First-principles data

Compound  Space group  System  Functional  Result  observed
Cu2AgHf3  P4/mmm, No. 123  -  WC  theoretical band gap E_g 0.0 eV  -
Sr2CdI6  P-31m  at 1.5 GPa  HSE06+D3  relative volume change -10.26 %  -
NaHS  I4/m, No. 87  -  GW (G₀W₀@r2SCAN)  theoretical band gap E_g 5.0 eV  -
Sc4Si3  I-43d, No. 220  -  SG4  DOS within ~0.4 eV of E_F 0.514 states/eV per atom  -
Au2SiSe3  Imm2, No. 44  -  LDA  formation energy from the elements 0.1 eV atom⁻¹  -
Mg2BaS3  P-3m1, No. 164  -  HSE06  theoretical direct band gap 3.066 eV; harmonic mean of the directional hole effective masses 0.480 m_e  -
SnNb3S7Se  P3m1, No. 156  -  r2SCAN+D3(BJ)  DOS within ~0.4 eV of E_F 0.570 states/eV per atom  -
PtGe2  Pnnm, No. 58  -  r2SCAN  ρ(300 K) 28 μΩ·cm  resistivity = 28.2 μΩ cm